Calculated properties

Compound; Symmetry; Case; Method; Remark; Result
ordered Sr0.25Ca0.75S; Cmmm, no. 65; -; r2SCAN meta-GGA; -; hole eff. mass (directional harmonic avg.) 0.533 m_0
ThCr2Si2-type LaCo2P2; -; under an applied pressure of 6 GPa; PBEsol+DMFT; -; "largest local d moment surviving at long times in the paramagnet 0.349 μB; largest instantaneous d-shell magnetic moment 1.399 μB; mass enhancement factor 1.589"
Sc3GaAlN5; R3m, no. 160; -3% uniaxial deformation along [0001]; r2SCAN meta-GGA; -; ε_s 11.3
CSe2 (carbon diselenide); C222_1, no. 20; -; r2SCAN meta-GGA; doubtful; "mean electronic dielectric constant ε_∞ 10.39; mean long-wavelength refractive index 3.223"